dried amorphous SiO2 surface with strained, exposed Si and a free OH density of 1.4 nm⁻², C atom (bonded to 3 H and Si; C-Si 1.84 Å) of intact adsorbed SiMe3(OEt), coverage 0.69 × 10¹⁴ cm⁻² / HSE06 ΔSCF on r2SCAN+rVV10 geometries (remark: not checked against measurements; one small patch, and a learned potential made the glass; the surface is metastable, as it has a lower form) / core-level C 1s binding-energy shift (relative to C bonded to 3 H and Si in gaseous SiMe3(OEt), 1.86 Å from its heavy neighbour): 0.20 eV
a-HfO2 (6.7 OH/nm²), C atom (in C4H10AlO; bonded to H, O and 2 C) of the adsorbed product of the step O-H* + AlMe2(OiPr) → O-AlMe(OiPr)* + CH4, coverage 0.84 × 10¹⁴ cm⁻² / r2SCAN ΔSCF on r2SCAN+rVV10 geometries (remark: not checked against measurements; one small patch, and a learned potential made the glass; the product may have lower forms) / core-level C 1s binding-energy shift (relative to C bonded to H, O and 2 C in gaseous AlMe2(OiPr)): -0.80 eV / initial-state part of the C 1s shift (relative to C bonded to H, O and 2 C in gaseous AlMe2(OiPr)): 0.27 eV / final-state (screening) part of the C 1s shift (relative to C bonded to H, O and 2 C in gaseous AlMe2(OiPr)): -1.07 eV